Simulation summary

r2SCAN+rVV10 gives IrCdKCl6 (P312) an occupation n_3p per K atom of 6.0, an occupied K 3p band center relative to the valence band maximum of -12.61 eV, an occupation n_4d per Cd atom of 10, an occupied Cd 4d band center relative to the valence band maximum of -7.67 eV, an occupation n_5d per Ir atom of 7.4 and an occupied Ir 5d band center relative to the valence band maximum of -2.12 eV.
r2SCAN+rVV10 gives C22H24N4O4Zn (P-1) an occupation n_2p per N atom of 3.4, an occupied N 2p band center relative to the valence band maximum of -4.60 eV, an occupation n_1s per H atom of 0.7, an occupied H 1s band center relative to the valence band maximum of -5.69 eV, an occupation n_3d per Zn atom of 10 and an occupied Zn 3d band center relative to the valence band maximum of -4.11 eV.